Compound; Space group; Case; Functional; Result
CsRb3H4; Pm-3m; +0.75% uniaxial strain along [110]; DFT (PBEsol); "strain energy Es 0.069 meV/atom; tension-positive uniaxial stress 0.142 GPa"
InGaSe2; P-3m1, trigonal; (0001) biaxial strain, ε∥ = +2.4%, ε⊥ = 0; DFT (LDA); "strain energy Es 8.822 meV/atom; mean in-plane normal stress in the tension-positive convention 2.312 GPa"